First-principles data

formula	space group	functional	energy of formation [eV per atom]
IrGe2	#225	r²SCAN	-0.22
PbSc3N2	#194	GGA-PBEsol	-1.58
La2O	#123	r²SCAN	-2.01
TiNbIr2	#123	r²SCAN	-0.80